{"formula": "AgZrO(AsO₄)", "sg": "C2/c, monoclinic", "case": "(110) face, terminated by Ag (out of AgAs), with O, As (out of AgAs) and O beneath, from the bulk band edges", "xc": "HSE06", "electron affinity [eV]": 3.45}
{"formula": "rubidium tetrafluoroaluminate (001)", "sg": "P4/mbm, tetragonal", "case": "terminated by a half-occupied layer of Rb, with F beneath, from the bulk band edges", "xc": "HSE06", "electron affinity [eV]": -2.15}
{"formula": "Sr2InTaO6", "sg": "P21/c", "case": "(10-1) surface, ending in O over O and O, from the bulk band edges", "xc": "HSE06", "electron affinity [eV]": 1.52}
{"formula": "Ag4SiO4", "sg": "P42/n", "case": "(110) surface, ending in Ag over O, from the bulk band edges", "xc": "HSE06", "electron affinity [eV]": 3.41}
{"formula": "LaCuMgSe3", "sg": "P21/m", "case": "(101) surface, ending in Se over Mg, from the bulk band edges", "xc": "r2SCAN", "electron affinity [eV]": 4.14}
{"formula": "copper tungstate (221)", "sg": "P-1, triclinic", "case": "terminated by 2 O, with CuO beneath, from the bulk band edges", "xc": "HSE06", "electron affinity [eV]": 4.77}
{"formula": "monoclinic lithium metatitanate (001)", "case": "terminated by a half-occupied layer of Li, with 3 O beneath, from the bulk band edges", "xc": "HSE06", "electron affinity [eV]": 0.27}
{"formula": "PbAlO(BO₃)", "sg": "Pnma, orthorhombic", "case": "(100) face, terminated by O (out of 3 O), with B, 2 O (out of 3 O) and O beneath, from the bulk band edges", "xc": "r2SCAN", "electron affinity [eV]": 3.75}
{"formula": "chalcostibite copper antimony disulfide (010)", "case": "CuSbS₂-terminated, with CuSbS₂ beneath, from the bulk band edges", "xc": "r²SCAN+rVV10", "electron affinity [eV]": 4.14, "lab value": "CuSbS2 (Pnma): electron affinity = 3.43 eV (XPS)"}
{"formula": "SrPdF₄ (112)", "sg": "I4/mcm, tetragonal", "case": "F-terminated, with 2 F beneath, from the bulk band edges", "xc": "r2SCAN", "electron affinity [eV]": 5.14}
{"formula": "Ti₂FeNiSb₂ (01-12)", "sg": "R3m, rhombohedral", "case": "terminated by 2 Sb, with FeNi beneath, from the bulk band edges", "xc": "r2SCAN", "electron affinity [eV]": 3.82}
{"formula": "Na₃AlP₂ (121)", "sg": "Ibam, orthorhombic", "case": "Na-terminated, with Na and NaAl beneath, from the bulk band edges", "xc": "HSE06", "electron affinity [eV]": 1.40}